Calculated properties

- nordenskiöldine (CaSn(BO3)2), at T = 300 K: r2SCAN frequency below which phonons contribute 50% of κL in 100 nm grains 102 cm⁻¹, frequency below which phonons contribute 90% of κL in 100 nm grains 222 cm⁻¹
- NiCoP4O12 (nickel cobalt cyclotetraphosphate) in C2/c, at T = 300 K: r2SCAN+U frequency below which phonons contribute 50% of κL in 100 nm grains 70 cm⁻¹, frequency below which phonons contribute 90% of κL in 100 nm grains 236 cm⁻¹